a Si vacancy near the interface of HfO$_{2}$/SiO$_{2}$ on (001)-oriented Si (4-fold Si-coordinated site in Si, 4.4 Å away from interface 1, where the upper Si(001) face meets SiO$_{2}$) was studied in r2SCAN (remark: one site in one model; shallow levels aren't counted; the defect moves or rebonds away from this site; a nearby site is lower; a lower state of another sort isn't counted; a broken-symmetry spin state), where its stable charge with the Fermi level at the VBM of Si equals 2 e and its stable charge with the Fermi level at the CBM of Si equals -2 e.
Within HISS, Pt_Si + H near the SiO$_{2}$/Si(001) interface (at a depth of 3.6 Å in the Si from interface 1) (remark: one site in one model; shallow levels aren't counted) is found to have a stable charge with the Fermi level at the VBM of Si of 1 e and a stable charge with the Fermi level at the CBM of Si of -1 e.